crystal & system & functional & remark & quadrupole coupling C_Q of ⁶⁷Zn [MHz] \\
\hline
amorphous InGaZnO4 of low density (5.24 g/cm³) & Zn atom (bonded to 5 O; to 4 O without the defect; 3.79 Å from the defect) at an O vacancy (charge +2; the missing O was bonded to 1 In, 2 Ga and 1 Zn; nearest metals Ga at 1.9 Å, Ga at 2.0 Å, Zn at 2.1 Å, In at 2.5 Å and Zn at 3.7 Å) & LAK on r2SCAN geometries & such values missed their lab check; a learned potential made the glass; includes a lasting rearrangement of the glass & -27.8 \\